{"formula": "aluminum vacancy near the Al2O3/Al0.25Ga0.75N(0001) interface", "case": "0.8 Å into Al0.25Ga0.75N from interface 1, Ga-face Al0.25Ga0.75N (0001) / Al2O3, mixed 3 N, 1 O coordination", "xc": "HSE06", "remark": "one site in one model; includes a wider rearrangement of the stack; not converged with the cell's size; this method missed its lab check", "position of the vertical +2 → +1 level above the top of the valence band of Al0.25Ga0.75N [eV]": 3.30, "relaxation energy after the vertical transition from charge +2 to +1 [eV]": 1.58, "position of the vertical +1 → +2 level above the top of the valence band of Al0.25Ga0.75N [eV]": 0.46, "relaxation energy after the vertical transition from charge +1 to +2 [eV]": 1.26, "mass-weighted atomic displacement on charge capture or emission, ΔQ (+2/+1) [amu^½ Å]": 2.3}